GaZn2PN4 [I-4] by r2SCAN+rVV10 => average electron effective mass 0.30 mₑ
SnSiGe4N8 [Pm] by r²SCAN => average electron effective mass 0.27 mₑ
YHI2 [P63/mmc] by optB88-vdW => average electron effective mass 0.77 mₑ
PbSn4SeTe4 [R3m] by r²SCAN => average electron effective mass 0.22 mₑ